harmonic transition-state theory on r2SCAN+rVV10//rev-vdW-DF2 predicts that the formation of Al(CH3CH(CH2)CH3)2Br* and TiBr3* from Al(CH3CH(CH2)CH3)2* and TiBr4* on the Al termination of γ-TiAl(110) (remark: the same calculation in rev-vdW-DF2 missed its lab check on barriers; the energy of spin polarization is rev-vdW-DF2's; the program warned about an electronic state; close to its periodic image, so may depend on the cell's size; a lower minimum lies just before the saddle; the slab's lower magnetic state isn't used) has a log₁₀(k_1/s⁻¹), forward step, per site with θ = 1 for each adsorbed reactant, T = 200 °C of 9.5, a log₁₀(k_1/s⁻¹), forward step, per site with θ = 1 for each adsorbed reactant, T = 300 °C of 10.0 and a log₁₀(k_1/s⁻¹), forward step, per site with θ = 1 for each adsorbed reactant, T = 400 °C of 10.4.

harmonic transition-state theory on RPBE//rev-vdW-DF2 gives CH2* + O* → CH* + OH* on Mo(321) a log₁₀(k_1/s⁻¹), forward step, per site with θ = 1 for each adsorbed reactant, T = 200 °C of 3.0, a log₁₀(k_1/s⁻¹), forward step, per site with θ = 1 for each adsorbed reactant, T = 300 °C of 4.7, a log₁₀(k_1/s⁻¹), forward step, per site with θ = 1 for each adsorbed reactant, T = 400 °C of 5.9 and a common logarithm of the rate constant of the back reaction in s⁻¹ per site, at 300 °C and unit coverages of 5.4.

harmonic transition-state theory on RPBE//rev-vdW-DF2 gives CH3NC(CH3)O* + O* → CH3C(O)NCH2* + OH* on Ru(10-15) a log₁₀(k_1/s⁻¹), forward step, per site with θ = 1 for each adsorbed reactant, T = 200 °C of -8.7, a log₁₀(k_1/s⁻¹), forward step, per site with θ = 1 for each adsorbed reactant, T = 300 °C of -5.1, a log₁₀(k_1/s⁻¹), forward step, per site with θ = 1 for each adsorbed reactant, T = 400 °C of -2.5 and a common logarithm of the rate constant of the back reaction in s⁻¹ per site, at 300 °C and unit coverages of -1.9.

harmonic transition-state theory on rev-vdW-DF2 gives the reaction Ru(CH3C(O)CC(CH3)O)* → Ru* + CH3C(O)CC(CH3)O* on Ru/Si-terminated CsCl-type RuSi(110) (remark: this method missed its lab check on barriers; the saddle has no imaginary mode on a rigid slab) a log10(k_1/s⁻¹), forward step, T = 200 °C of 5.3, a log10(k_1/s⁻¹), forward step, T = 300 °C of 6.6, a log10(k_1/s⁻¹), forward step, T = 400 °C of 7.5 and a common logarithm of the rate constant of the back reaction in s⁻¹ per site, at 300 °C and unit coverages of 11.4.